Simulation summary

With rev-vdW-DF2, we obtain for Hf2ZrSnS8 (Pm, monoclinic) a mean electron effective mass of 0.42 m_e. With mBJ, we obtain for PbGeSn4S4TeSe (Cm, monoclinic) a mean electron effective mass of 0.57 m_e. With DFT-PBEsol, we obtain for Pb2Bi2AsPO10 (P1, triclinic) a mean electron effective mass of 0.62 m_e. Calculations on SrGeSe3 (C2/m, monoclinic) with DFT-HSE06 yield a mean electron effective mass of 0.24 m_e. Calculations on La2YGa3N6 (C2, monoclinic) with DFT-PBEsol yield a mean electron effective mass of 0.73 m_e. With DFT-r2SCAN, we obtain for Ca3Y3P3Te2S (Cm, monoclinic) (remark: doubtful) a mean electron effective mass of 0.33 m_e. With DFT-r2SCAN, we obtain for Sc2AgAuSn2S8 (Imm2, orthorhombic) (remark: doubtful: the gap is so narrow that the bands may be inverted) a mean electron effective mass of 0.20 m_e. Calculations on NaLiZnTe2 (P3m1, trigonal) with DFT-HSE06 yield a mean electron effective mass of 0.14 m_e. Calculations on a free-standing 2D crystal of SnHgSe2 (R3m, rhombohedral) (1 layer) with rVV10 yield a mean electron effective mass of 0.12 m_e. Calculations on Rb2MgZn2Se4 (C2/m, monoclinic) with r²SCAN+rVV10 yield a mean electron effective mass of 0.22 m_e. With DFT-PBEsol, we obtain for SrBiO3 (R3) a mean electron effective mass of 2.29 m_e. Calculations on a free-standing 2D crystal of ZrTi2Sn2S10 (C2/m, monoclinic) (2 layers) with r²SCAN+D3(BJ) yield a mean electron effective mass of 0.53 m_e.